First-principles data

Within r2SCAN ΔSCF on r2SCAN+rVV10 geometries, a Zn atom (bonded to 2 Cl, and to 2 O of the surface) of intact adsorbed ZnCl2 on amorphous InGaZnO4 with 6.9 OH per nm² (coverage 0.86 per nm²) (remark: its lab check passed, but had no case like this; one small patch, and a learned potential made the glass; the surface is metastable, as it has a lower form; its calibration, in a metal, may not carry over; a bond of the surface opens) is found to have a core-level Zn 2p3/2 binding energy (from the vacuum level of the adsorbate-free surface, calibrated to one measured line) of 1027.06 eV.